AuCaO2 [C2/m, no. 12] by WC → average electron effective mass 0.37 m_0
BaMgP2Sr [Cm, no. 8] by LDA → average electron effective mass 0.41 m_0
CsGaTe2 [P-1, no. 2] by r²SCAN → average electron effective mass 0.60 m_0
Ag4TiSe4 [I-42m] by GGA-PBEsol → average electron effective mass 0.57 m_0
GeHfO3 [P21/m, no. 11] by TPSS (remark: doubtful) → average electron effective mass 0.97 m_0
Al2I2SSe [P-1, no. 2] by r2SCAN+D3(BJ) (remark: doubtful) → average electron effective mass 0.51 m_0
Ag4Te4Ti [I-42m, no. 121] by r²SCAN → average electron effective mass 1.01 m_0
AsBaLi2P [I4mm, no. 107] by r²SCAN → average electron effective mass 0.41 m_0
BiK2Li [Cmcm, no. 63] by MS0 → average electron effective mass 0.13 m_0
CaH4Mg3N4 [P2, no. 3] by r²SCAN → average electron effective mass 0.32 m_0
Pb4Be2S3Se3 [C2/m] by WC → average electron effective mass 0.23 m_0
Li2BrClF8 [P-4] by r2SCAN+D3(BJ)-ATM (remark: doubtful: it relaxed to a cell whose proportions differ from the given one's by over 8%) → average electron effective mass 3.19 m_0
Ba2IP [P-3m1, no. 164] by GGA-PBEsol → average electron effective mass 0.56 m_0
YAuOS [Cmme] by GGA-PBEsol → average electron effective mass 1.19 m_0
SnPbTi2O6 [I4mm] by LDA+U (remark: doubtful) → average electron effective mass 1.08 m_0
Na2Au2Se3S [Amm2] by GGA-PBEsol → average electron effective mass 0.59 m_0
AsPSr2Zn [P21/m, no. 11] by GGA-PBEsol (remark: doubtful) → average electron effective mass 0.55 m_0
In2BAs2Sb [Imm2] by r²SCAN → average electron effective mass 0.04 m_0
HfO3Ra [Pm-3m, no. 221] by GGA-PBEsol → average electron effective mass 0.48 m_0
F6FeIn [R-3, no. 148] by r²SCAN (remark: not the ground state) → average electron effective mass 4.49 m_0
SbSiTe3 [R-3, no. 148] by optPBE-vdW → average electron effective mass 0.12 m_0
MgHgZn2Se4 [P3m1] by AM05 → average electron effective mass 0.07 m_0
Ca3Hf2N6Zr [C2/m, no. 12] by GGA-PBEsol (remark: doubtful) → average electron effective mass 0.24 m_0
Cu2InPSe4 [I-42m, no. 121] by r²SCAN (remark: doubtful: the gap is so narrow that the bands may be inverted) → average electron effective mass 0.35 m_0
AlAs2B3P2 [Cmm2, no. 35] by LAK → average electron effective mass 0.52 m_0
Ag4Au2NbS8Ta [P-4m2, no. 115] by r²SCAN → average electron effective mass 0.43 m_0
Mg2PbSnSe4 [Pmm2] by GGA-PBEsol → average electron effective mass 0.18 m_0
CdHg2S6Zn3 [P3m1, no. 156] by r²SCAN → average electron effective mass 0.13 m_0
O18Se5Te3 [R3, no. 146] by rVV10 (remark: doubtful) → average electron effective mass 7.95 m_0
CaCd2O4Zn [Imma, no. 74] by HSE → average electron effective mass 0.23 m_0
Rb2SrSnS4 [I-42m] by r²SCAN → average electron effective mass 0.42 m_0
Ba2O5RbTa [Immm, no. 71] by optB88-vdW (remark: doubtful) → average electron effective mass 1.23 m_0